We ran DFT (PBEsol) on hcp metallic lead and found that its density of states N(E) averaged over approximately EF ± 0.2 eV is 0.524 states/eV per atom and its average Fermi velocity is 12.02 10⁵ m/s.